First-principles data

## In$_{0.6875}$Al$_{0.3125}$As$_{0.375}$Sb$_{0.625}$/In$_x$Al$_{1-x}$Sb (x = 0.5625) heterojunction, (001) orientation, at the in-plane lattice constant of InP$_{0.125}$Sb$_{0.875}$
HSE06 with spin–orbit coupling results
electron barrier from the first layer into the second: 0.489 eV
hole barrier from the first layer into the second: -0.00197 eV
computed first layer's gap: 0.263 eV
computed second layer's gap: 0.751 eV

## In$_{0.5}$Ga$_{0.5}$As$_{0.25}$P$_{0.75}$/In$_{0.5}$Al$_{0.3125}$Ga$_{0.1875}$As$_{0.8125}$P$_{0.1875}$ heterojunction, (001) orientation, at the in-plane lattice constant of InP
HSE06 with spin–orbit coupling results
electron barrier from the first layer into the second: -0.00679 eV
hole barrier from the first layer into the second: 0.0410 eV
computed first layer's gap: 1.21 eV
computed second layer's gap: 1.24 eV

## LaGa0.5Sc0.5O3/BiGa0.5Sc0.5O3 on BiGa0.5Sc0.5O3(001)
a dielectric-dependent hybrid with spin–orbit coupling results
remark: this method failed a lab check: barrier for electrons
electron barrier from the first layer into the second: -2.30 eV

## β-Al0.25In0.25Ga1.5O3/β-Al1.5In0.5O3 on β-Ga2O3(010)
a dielectric-dependent hybrid with spin–orbit coupling results
electron barrier from the first layer into the second: 0.806 eV
computed first layer's gap: 5.02 eV
computed second layer's gap: 6.08 eV

## In$_x$Al$_{1-x}$As (x = 0.5625)/In$_{0.5}$Al$_{0.125}$Ga$_{0.375}$As heterojunction, (001) orientation, at the in-plane lattice constant of InP
HSE06 with spin–orbit coupling results
electron barrier from the first layer into the second: -0.317 eV
hole barrier from the first layer into the second: -0.151 eV
computed first layer's gap: 1.29 eV
computed second layer's gap: 0.825 eV

## MgS/CdS heterojunction, (001) orientation, at the in-plane lattice constant of CdS
HSE06 with spin–orbit coupling results
electron barrier from the first layer into the second: -1.47 eV
hole barrier from the first layer into the second: -0.721 eV
computed first layer's gap: 4.30 eV
computed second layer's gap: 2.11 eV

## AlAs/In0.5Ga0.5P on GaAs(001)
HSE06 with spin–orbit coupling results
electron barrier from the first layer into the second: 0.0530 eV
hole barrier from the first layer into the second: -0.0844 eV
computed first layer's gap: 1.97 eV
computed second layer's gap: 1.94 eV

## In$_{0.25}$Al$_{0.125}$Ga$_{0.625}$As/Al$_{0.1875}$Ga$_{0.8125}$As$_{0.75}$Sb$_{0.25}$ heterojunction, (001) orientation, at the in-plane lattice constant of GaAs
HSE06 with spin–orbit coupling results
electron barrier from the first layer into the second: 0.296 eV
hole barrier from the first layer into the second: -0.261 eV
computed first layer's gap: 1.16 eV
computed second layer's gap: 1.19 eV

## CdSe/Hg0.1875Mg0.8125Se on Zn0.125Cd0.875Se(001)
HSE06 with spin–orbit coupling results
electron barrier from the first layer into the second: 0.610 eV
hole barrier from the first layer into the second: 0.419 eV
computed first layer's gap: 1.37 eV
computed second layer's gap: 2.40 eV

## Si$_{1-x}$Ge$_x$ (x = 0.8125)/Si$_{1-x}$Ge$_x$ (x = 0.5) heterojunction, (001) orientation, at the in-plane lattice constant of Si$_{0.5}$Ge$_{0.5}$
HSE06 with spin–orbit coupling results
electron barrier from the first layer into the second: -0.173 eV
hole barrier from the first layer into the second: 0.329 eV
computed first layer's gap: 0.812 eV
computed second layer's gap: 0.968 eV

## β-Al1.25In0.25Ga0.5O3/β-Al1.25Ga0.75O3 on β-Al0.75In0.25GaO3(010)
a dielectric-dependent hybrid with spin–orbit coupling results
electron barrier from the first layer into the second: 0.537 eV
computed first layer's gap: 5.93 eV
computed second layer's gap: 6.40 eV

## In$_x$Ga$_{1-x}$Sb (x = 0.125)/In$_x$Al$_{1-x}$Sb (x = 0.125) heterojunction, (001) orientation, at the in-plane lattice constant of GaSb
HSE06 with spin–orbit coupling results
electron barrier from the first layer into the second: 0.527 eV
hole barrier from the first layer into the second: 0.372 eV
computed first layer's gap: 0.453 eV
computed second layer's gap: 1.35 eV